First-principles data

| compound | space group | case | functional | remark | result |
|---|---|---|---|---|---|
| FeMo2B2 | P4/mbm | - | DFT-r2SCAN | - | DOS near E_F (about ±0.4 eV) 0.454 states/eV per atom; degree of spin polarisation around E_F 7.42 %; maximum local spin moment 2.422 μ_B |
| Ga2Pt2CaBa | P-3m1 | - | DFT-PBEsol | - | DOS near E_F (about ±0.4 eV) 0.589 states/eV per atom |
| GeSbTe3 | Cm | - | r2SCAN+rVV10 | - | DOS near E_F (about ±0.4 eV) 0.487 states/eV per atom |
| CoFe3Nb2 | R-3m | point defect Mn(Co), site fraction 1/4 | DFT-r2SCAN | - | DOS near E_F (about ±0.4 eV) 1.015 states/eV per atom; degree of spin polarisation around E_F 22.33 %; net spin magnetization integrated over the cell 35.74 μ_B; maximum local spin moment 2.643 μ_B |
| Al3Mg2B10 | P6/mmm | - | DFT (LDA) | - | DOS near E_F (about ±0.4 eV) 0.103 states/eV per atom |
| ZnNi4Y2As3 | C222 | point defect Au(Ni) (site 2 of 3), site fraction 1/12 | r2SCAN+rVV10 | - | DOS near E_F (about ±0.4 eV) 0.492 states/eV per atom |
| SnAg2Sb | P21/m | - | OFR2 | - | DOS near E_F (about ±0.4 eV) 0.369 states/eV per atom |
| Al4PtIr3 | Pmmm | - | DFT-r2SCAN | - | DOS near E_F (about ±0.4 eV) 0.230 states/eV per atom |
| bcc Nb | - | - | r2SCAN+SOC | - | DOS near E_F (about ±0.4 eV) 1.403 states/eV per atom |
| InZn3Pd4Sr2 | P-4m2 | point defect Vac(Sr) (q = 0), supercell of 30 atoms | OFR2 | - | DOS near E_F (about ±0.4 eV) 0.374 states/eV per atom |
| Zr8CN7 | P4/mmm | point defect Vac(N) (q = 0) (site 2 of 4), supercell of 32 atoms | DFT-PBEsol | - | DOS near E_F (about ±0.4 eV) 0.333 states/eV per atom |
| NbW7 | R-3m | - | r2SCAN+D3(BJ)+SOC | - | DOS near E_F (about ±0.4 eV) 0.365 states/eV per atom |
| Pd2Ge | P31m | point defect Sn(Pd) (11-fold site), site fraction 1/18 | r2SCAN+SOC | - | DOS near E_F (about ±0.4 eV) 0.236 states/eV per atom |
| Zr3C2 | R-3m | point defect H(i) (q = 0), supercell of 35 atoms | DFT-PBEsol | - | DOS near E_F (about ±0.4 eV) 0.521 states/eV per atom |
| Ir2FeCr | Pmm2 | point defect W(Cr), site fraction 1/8 | DFT-PBEsol | doubtful | DOS near E_F (about ±0.4 eV) 0.879 states/eV per atom; degree of spin polarisation around E_F 2.04 %; net spin magnetization integrated over the cell 1.848 μ_B; maximum local spin moment 1.514 μ_B |
| Ir3Sn7 | Im-3m | Ni substituting for Ir, 1 in 12 | DFT-PBEsol | - | DOS near E_F (about ±0.4 eV) 0.341 states/eV per atom |